- CuAl in C2/m, Cl at a vacancy of Cu near Cu on Al's site, replacing one 2d Al atom, cell with β = 125°: DFT (r2SCAN) (remark: not checked against measurements) formation energy relative to that of off-center Cl on Al's site, at the 2d Al site -0.16 eV